Simulation summary

LuCoPO in P4/nmm, +1.5% biaxial strain in the (001) plane by GGA-PBEsol → magnetization M 0.1 μ_B/atom
Au2CrO2 in P-3m1 by WC (remark: doubtful: the k-mesh, or the interpolation on it, may be too coarse) → magnetization M 0.5 μ_B/atom
hcp Ni in P63/mmc, +4.5% shear strain between [1-100] and [11-20] by HSE12 → magnetization M 1.0 μ_B/atom; vs measured: unstrained Ni (fcc, Fm-3m): saturation moment per atom = 0.6 μB
orthorhombic RhMn<sub>2</sub>B<sub>2</sub> in Cmmm by vdW-DF-cx → magnetization M 1.1 μ_B/atom
τ-MnAl in P4/mmm by r²SCAN+rVV10 → magnetization M 1.3 μ_B/atom
orthorhombic Au<sub>2</sub>EuSrP<sub>2</sub> in Imm2, lattice parameters set to SrCaAu<sub>2</sub>P<sub>2</sub> values by r²SCAN → magnetization M 1.2 μ_B/atom
BaSrLaRuO6 in R3 by PBEsol+SOC (remark: not the ground state) → magnetization M 0.3 μ_B/atom
cubic Co<sub>4</sub>RhTa in F-43m by optB86b-vdW → magnetization M 0.9 μ_B/atom